compound & symmetry & system & functional & remark & result & experiment \\
\hline
FeB-type YPt(010) surface & - & 4.5 Å thick & r2SCAN+rVV10 & - & average DOS within approximately ±0.2 eV of the Fermi level 0.561 states/eV per atom & - \\
LiZrTa(10-10) surface & P6_3/mmc & 8.2 Å thick & PET-OMat-S (machine-learned potential) & - & E_surf 1.38 J m-2 & - \\
tetragonal rutile tin dioxide(100) surface & - & 4.8 Å thick & PBE+D3(BJ) & - & electron affinity 6.26 eV & SnO2 (P42/mnm): electron affinity 4.8 eV \\
Hf3TiC4 & Cmmm & - & BLYP & - & average DOS within approximately ±0.4 eV of the Fermi level 0.150 states/eV per atom & - \\
Ti3CN2 & I4/mmm & (001) surface, 6.4 Å film & RPBE & - & vacuum work function 2.68 eV & - \\
ordered Ba0.5Sr0.5Si2 & P2/m & substitutional As on the Si site (site 1 of 2), 1 out of 16 & SevenNet-0 (machine-learned potential) & - & substitution energy -0.59 eV & - \\
MgAl & - & slab cut parallel to the (11-20) plane, roughly 9 Å in thickness, a {110} face of the cubic parent, outermost magnesium substituted with lead & DFT-PBE & - & mean nearest-neighbour (NN) spacing 2.858 Å; out-of-plane distance between the outermost atoms 8.138 Å; distance from a substituent to the closest unsubstituted atom of the slab 3.076 Å & - \\
ordered MoSe1.5Te0.5 & Pmc2_1 & 2D form, 2 monolayers & PBE+D3(BJ) & doubtful & electron affinity 3.60 eV & - \\
2H-SiC & P63mc & neutral Si-on-C antisite, 36-atom cell & DFT-PBE & - & average outward movement of the atoms coordinating the defect site 0.252 Å; greatest distance moved by any host atom 0.269 Å & - \\
ordered In0.5GaAl0.5O3 & R3 & neutral In-site vacancy, pure-element reservoirs, 40-atom supercell & MACE-MPA-0+D3(BJ) (machine-learned potential) & - & formation enthalpy 7.82 eV & - \\
BeHgZnTe3(010) surface & Cm & 6.4 Å thick & HSE06@PBE & - & calculated electronic band gap 2.30 eV & - \\
Bi3SbTe6 & Pm & sheet, 1 layer & PBE+D3 & - & ΔH_f -0.16 eV per atom & - \\
ordered Mg0.8Zn0.2O & - & slab cut parallel to the (100) plane, ≈9-Å-thick layer, film plane {211} in the underlying cubic frame & DFT-PBEsol & - & electron affinity 4.32 eV & - \\
GaAl3PSbAs2 & Pm & - & DFT (r2SCAN) & - & average electron effective mass 0.14 m_e & - \\
TiMo4(110) surface & I4/m & 5.0 Å thick & DFT-PBE & - & mean nearest-neighbour (NN) spacing 2.532 Å; slab thickness between the outermost nuclei 3.687 Å; shortest nearest-neighbor distance 2.492 Å & - \\
ruthenium & - & neutral Ru vacancy, calculated in a cell of 36 atoms & DFT-PBE & - & average DOS within approximately ±0.4 eV of the Fermi level 0.839 states/eV per atom & - \\
wurtzite aluminum arsenide(10-10) surface & - & 10.5 Å thick & rSCAN & - & electron affinity 3.75 eV & AlAs (zincblende, F-43m): electron affinity 3.5 eV (298 K) \\
Ta2B & Pbcn & - & PET-OMat-S (machine-learned potential) & - & ΔH_f -0.32 eV per atom & - \\
cubic strontium titanate & - & neutral Ti-on-Sr antisite, pure-element reservoirs, 40-atom supercell & DFT-PBE & - & formation enthalpy 4.72 eV & - \\
CoPt2CuAl8 & Cmmm & - & AM05 & doubtful: it includes the strain energy of another functional's geometry & ΔH_f -0.37 eV per atom & - \\
cotunnite-type calcium hydride & - & neutral Ca-site vacancy, in the calcium-rich limit, using a cell of 24 atoms & rSCAN & doubtful: it includes the strain energy of another functional's geometry & formation enthalpy 4.08 eV & - \\
ZrWAlC & P-6m2 & neutral C-site vacancy, pure-element reservoirs, 32-atom supercell & PW91 & doubtful: it includes the strain energy of another functional's geometry & formation enthalpy 2.04 eV & - \\
Al3FeCo2Ni2 & I4mm & neutral Ni-site vacancy, pure-element reservoirs, 32-atom supercell & DFT-PBEsol & - & formation enthalpy 1.33 eV & - \\
ordered MoS1.5Se0.5 & C2/m & 2D form, 2 monolayers & HSE06@PBE & - & calculated E_g (direct) 1.967 eV & - \\
ordered Hf0.5Zr0.5O2(001) surface & P2_1/m & 21.4 Å thick & HSE06@PBE & doubtful: the cells may differ in a second way, such as a distortion that only some of them made, so their differences needn't come from the stated change & electron affinity 1.41 eV & - \\
hafnium diselenide & - & 2D form, in-plane strain ε_xx = ε_yy = -0.8% & hybrid DFT (HSE06) & - & calculated largest spacing between adjacent energy levels near the Fermi level 1.030 eV; calculated energy gap between occupied and unoccupied states 1.030 eV & - \\
InAl3N4 & Cm & (010) surface, 8.0 Å film & DFT-PBEsol & - & valence band maximum below the vacuum level 5.49 eV & - \\
SrLaBi(100) surface & I4/mmm & 4.9 Å thick & DFT-PBE & - & mean nearest-neighbour (NN) spacing 3.371 Å; slab thickness between the outermost nuclei 3.525 Å; shortest nearest-neighbor distance 3.361 Å & - \\
cesium hexabromoselenate(111) surface & Fm-3m & 18.5 Å thick & SCAN & - & electron affinity 4.26 eV & - \\
LaYZr2O7 & Imma & - & SevenNet-0+D3(BJ) (machine-learned potential) & doubtful: the cell and its end members may not have kept one structure & La2Zr2O7–Y2Zr2O7 mixing energy (Fd-3m endmembers as reference) 4.314 meV/atom & - \\
TaWMo2(110) surface & Fm-3m & 9.1 Å thick & DFT-PBE & - & mean nearest-neighbour (NN) spacing 2.691 Å; slab thickness between the outermost nuclei 6.709 Å; shortest nearest-neighbor distance 2.644 Å & - \\
Nb2WCN2 & Amm2 & neutral Nb-site vacancy (next to 2 C and 4 N), pure-element reservoirs, 30-atom supercell & DFT (r2SCAN) & doubtful: it includes the strain energy of another functional's geometry & formation enthalpy 4.04 eV & - \\